Computed values

Compound, Space group, System, Theory, Remark, Result
amorphous In-Ga-Zn oxide (In:Ga:Zn = 2:3:1), -, "O atom (bonded to 1 In and 2 Ga; 3.51 Å from the defect) at an O vacancy (charge 0; the missing O was bonded to 1 In and 2 Ga; nearest metals Ga at 1.7 Å, Ga at 1.8 Å, In at 2.6 Å, In at 3.2 Å and Zn at 3.5 Å)", LAK on r2SCAN geometries, such values missed their lab check; a learned potential made the glass, ¹⁷O NMR quadrupolar coupling parameter C_Q 4.37 MHz
a-Si3N4 with F and NH (rearranged structure), -, "one impact of a neutral 35 eV Ar atom, incident along the surface normal, impact point 0.1 Å from the centre of the widest gap among the topmost atoms, path 0.24 Å from H at 1.7 Å below the top and 0.37 Å from N at 2.5 Å below the top, substrate at 0 K, depths relative to the highest host atom, positive downward", r2SCAN molecular dynamics, "one trajectory, not a mean; a learned potential made the glass", projectile kinetic energy at 32.4 fs 6.24 eV; projectile kinetic energy at 44.7 fs 5.02 eV; projectile kinetic energy at 80.7 fs 0.96 eV; projectile kinetic energy at 142.8 fs 2.43 eV; projectile kinetic energy at 193.9 fs 2.98 eV; projectile kinetic energy at 227.1 fs 3.02 eV
tetragonal SrTiO3, I4/mcm, "Na on Sr's site next to Sc on Ti's site, charge -1, spin 1/2, about C1 symmetry, nucleus: O with 1 Ti at 1.88 Å, 1 Sc at 2.06 Å, 1 Na at 2.70 Å and 2 Sr at 2.70 to 2.87 Å, 2.53 Å from the atom with the most spin", PBEsol on HSE06 geometries, this charge is never the stable one; some of the distortion may be the host's own, ¹⁷O hyperfine coupling (Axx + Ayy + Azz)/3 -12.3 MHz; ¹⁷O dipolar hyperfine coupling T (A∥ = a_iso + 2T) -22.2 MHz; nuclear quadrupole coupling constant of ¹⁷O -2.62 MHz; spin-up minus spin-down electron count in the atom's Voronoi cell 0.147 electrons
HBr-induced splitting of Al(OH)2(H2O)-NH2 (AlN model cluster) at its Al–N bond under aqueous conditions, -, "3 additional explicit water molecules, 1 M preassociated etchant, incoming ligand binds to the metal first", LC-ωPBE-D3(BJ)/SMD//B3LYP-D4, this method missed its lab check; includes the metal's uptake of water; the metal may hold too few waters, "Gibbs free energy of the reactant complex relative to the separated reactants at 25 °C -20.6 kJ mol⁻¹; relative Gibbs energy of TS1 (Al-Br bond forming and H transfer, 25 °C, separated reactants taken as zero) -0.2 kJ mol⁻¹; G(intermediate) − G(separated reactants) at 25 °C (bond intact, new non-aqua ligand on the metal) -3.8 kJ mol⁻¹; ΔG‡(TS2) with respect to the separated reactants for Al–N bond scission at 25 °C 34.8 kJ mol⁻¹; G_rel of the product complex (25 °C, reference: infinitely separated reactants) -16.2 kJ mol⁻¹"